## thallium metaphosphate (P-421c)
r2SCAN+rVV10 results
density: 5.75 g/cm^3
decomposition energy (negative if stable): 27 meV/atom
E_coh per atom: 4.87 eV per atom

## CaIn6Mg (Fm-3m)
DFT (r2SCAN) results
density: 6.25 g/cm^3
decomposition energy (negative if stable): 36 meV/atom
E_coh per atom: 2.50 eV per atom
N(EF): 0.42 per eV per atom

## BrCl4Zr (C2)
optB86b-vdW results
density: 2.69 g/cm^3
decomposition energy (negative if stable): 51 meV/atom

## gallium phosphate (I-4)
r2SCAN+rVV10 results
density: 3.18 g/cm^3
decomposition energy (negative if stable): 20 meV/atom
E_coh per atom: 5.32 eV per atom
experimental value: GaPO4 (trigonal, P3121): density 3.567 g/cm³